| compound | symmetry | theory | result |
|---|---|---|---|
| trigonal Mg2O | No. 164 | r²SCAN | E_hull (compound itself excluded from the hull) 34 meV/atom; electronic DOS g(EF) 0.14 per eV per atom |
| tetragonal Al15Co19Ni | No. 79 | r²SCAN | E_hull (compound itself excluded from the hull) 50 meV/atom; electronic DOS g(EF) 0.40 per eV per atom |
| SrScO | P2/m | r²SCAN | E_hull (compound itself excluded from the hull) 52 meV/atom; cohesive energy 4.98 eV/atom; electronic DOS g(EF) 0.37 per eV per atom |
| orthorhombic BiCdKNa2O | No. 63 | r2SCAN+rVV10 | E_hull (compound itself excluded from the hull) 108 meV/atom; electronic DOS g(EF) 0.04 per eV per atom |